DFT results

Task: estimate the r²SCAN result for diffusion of the Al self-interstitial along the coincidence interface of RuAl(110) with N-terminated TiN(111) (matched at 13:21 surface cells, rotated by 11.3°, TiN strained by 1.7% and -1.2%) (remark: this method missed its lab check; an idealized interface; the defect's lowest form includes an antisite, and might come apart).
Answer: segregation energy from the same defect in bulk RuAl (negative if bound) -2.54 eV